| compound | symmetry | case | functional | result |
|---|---|---|---|---|
| SrMgPdZn | R3m | - | DFT (PBEsol) | resistivity times mean free path, ρλ (mean over directions) 12.81 10⁻¹⁶ Ω m²; resistivity times mean free path, ρλ (in the basal plane) 10.75 10⁻¹⁶ Ω m²; resistivity times mean free path, ρλ (along c) 20.76 10⁻¹⁶ Ω m²; Poisson's ratio (Hill average) 0.309; longitudinal speed of sound in a polycrystal 3.720 km/s; transverse speed of sound in a polycrystal 1.956 km/s |
| Al$_2$Fe$_5$ | R$\bar{3}$m | - | SevenNet-0 (machine-learned potential) | elastic constant C44 49.36 GPa; Poisson's ratio (Hill average) 0.334; longitudinal speed of sound in a polycrystal 5.655 km/s; transverse speed of sound in a polycrystal 2.825 km/s; elastic Debye temperature 412.4 K |
| MgPbSSe | R3m | - | ωB97X | theoretical band gap 5.15 eV |
| HgMgTe$_2$ | Pmn2$_1$ | at a pressure of 1 GPa | DFT (PBEsol) | lowest optical phonon at the zone centre (negative if imaginary) 19.69 cm⁻¹ |